First-principles data

| compound | space group | system | theory | remark | result |
|---|---|---|---|---|---|
| AuCu₅Sn₄ | P1, triclinic | neutral Vac(Cu) (next to 4 Cu and 6 Sn), supercell size: 30 atoms | HSEsol | - | mean density of states in a window of roughly ±0.4 eV centred on EF 0.275 states/eV per atom |
| In₃GaPSb₃ | R3m, rhombohedral | (112̄0) surface, 11.1 Å slab | HISS | doubtful: it includes the strain energy of another functional's geometry | surface energy 0.5 J/m² |
| RhAsP | P2₁/c, monoclinic | (100) surface, 10.9 Å slab | HSEsol | - | calculated band gap Eg 0.3 eV |
| Zr₄NiP | P4/mcc, tetragonal | (101) surface, 8.1 Å slab | PBEsol | - | mean density of states in a window of roughly ±0.2 eV centred on EF 1.021 states/eV per atom |
| Pb₇SeTe₆ | P1̄, triclinic | neutral Vac(Pb) (site 1 of 4), supercell size: 28 atoms | r2SCAN | - | average outward breathing displacement of the defect's nearest neighbours -0.006 angstrom; largest host-atom relaxation distance 0.213 angstrom |
| SnHgSe₂ | R3m, rhombohedral | 2D form, 2-layer slab | LDA | doubtful | valence band maximum below the vacuum level 4.6 eV |
| Y₃Co₂ | P3̄m1, trigonal | (101̄1) surface, 9.8 Å slab | r2SCAN | - | surface energy 1.2 J/m² |
| CdZn3S2Se2 | R3m | neutral Se vacancy (next to 1 Cd and 3 Zn), 32-atom cell, from the pure elements | r2SCAN | - | formation energy 3.7 eV |
| In7PbO12 | P1 | close pair | MACE-MPA-0+D3(BJ) (machine-learned potential) | - | binding energy Eb of the defect pair (negative for attraction) 0.068 eV |
| ZrSnSe₄ | Cmc2₁, orthorhombic | - | HSE06+D3(BJ) | doubtful | electron effective mass 0.50 m₀ |
| γ-TiAl | P4/mmm, tetragonal | Gd(Ti), sublattice concentration 1/16 | r2SCAN | doubtful | substitutional energy 1.0 eV |
| PtAu₄Ag₄ | I4/mmm, tetragonal | - | EAM (force field) | - | lowest zone-center optical phonon frequency (negative if imaginary) 72.08 cm-1 |
| BaPt₄In | F4̄3m, cubic | neutral Vac(Pt), 24-atom supercell, elemental reference states | PBEsol | - | formation energy 1.6 eV |
| BaGaTaO₅ | C2/c, monoclinic | (010) surface, 9.4 Å slab | r2SCAN+D3(BJ) | - | calculated band gap Eg 1.6 eV |
| Cd₂Hg₂SeTeS₂ | Cm, monoclinic | - | PBEsol | - | atomic volume 28 Å3/atom |
| TaW₄ | I4/m, tetragonal | (100) surface, 14.2 Å slab | PBEsol | - | calculated band gap Eg 0.0 eV |
| HfZrCu₃ | Cmcm, orthorhombic | (001) surface, 8.4 Å slab | optB88-vdW | - | calculated band gap Eg 0.0 eV |
| BeZnMg₆S₈ | Amm2, orthorhombic | - | PBEsol | - | heat of formation -1.3 eV/atom |
| PtPdTe₂Se₂ | P2₁/c, monoclinic | (010) surface, 6.5 Å slab | r2SCAN | - | average nearest-neighbour interatomic distance 2.568 angstrom; slab thickness between the outermost nuclei 5.407 angstrom; minimum atomic pair distance r_min 2.502 angstrom |
| Sc₄Si₃GeO₁₄ | P1, triclinic | - | r2SCAN | - | heat of formation -3.3 eV/atom |
| MgLaNi2Si2 | P-3m1 | - | HISS | - | mean density of states in a window of roughly ±0.4 eV centred on EF 0.442 states/eV per atom |
| Zr₂NbVO₈F₂ | Cm, monoclinic | - | PBEsol | doubtful | electron effective mass 1.88 m₀ |
| CaZnIn₅ | P4/mmm, tetragonal | Na(Ca), sublattice concentration 1/4 | rev-vdW-DF2 | - | mean density of states in a window of roughly ±0.4 eV centred on EF 0.437 states/eV per atom |
| PdAu₂Sn₆ | C2/m, monoclinic | (100) surface, 15.1 Å slab | HSE06 | doubtful: it includes the strain energy of another functional's geometry | surface energy 0.7 J/m² |
| AgSnCrSe₃ | Cmcm, orthorhombic | (110) surface, 10.8 Å slab | PBEsol | - | mean density of states in a window of roughly ±0.2 eV centred on EF 0.254 states/eV per atom; degree of spin polarisation around EF 82.03 %; maximum local spin moment 2.937 μ_B |
| NaGaAs | C2/m | neutral Ga vacancy, 36-atom cell | N12-SX | doubtful: the k-mesh, or the interpolation on it, may be too coarse | net spin magnetization integrated over the cell 1 μ_B; maximum local spin moment 0.186 μ_B |
| Rb₂IBrF₂ | Cmcm, orthorhombic | - | WC | doubtful: it includes the strain energy of another functional's geometry | heat of formation -1.9 eV/atom |
| SrAg₂Al₂ | I4/mmm, tetragonal | (100) surface, 4.3 Å slab | HISS | doubtful: it includes the strain energy of another functional's geometry | surface energy 0.9 J/m² |
| NbVO₅ | P2₁/m, monoclinic | (010) surface, 5.5 Å slab | N12 | - | valence band maximum below the vacuum level 7.2 eV |
| YAgS₂ | C2/m, monoclinic | (001) surface, 12.2 Å slab | PBEsol | - | CBM depth below vacuum 4.5 eV |
| Ca₂MnBiO₆ | C2/m, monoclinic | - | AM05 | - | mean density of states in a window of roughly ±0.4 eV centred on EF 0.218 states/eV per atom; degree of spin polarisation around EF 17.76 %; maximum local spin moment 2.673 μ_B |
| HfGeSi₂O₈ | Cmm2, orthorhombic | (010) surface, 9.5 Å slab | r2SCAN | - | calculated min. direct gap 2.958 eV |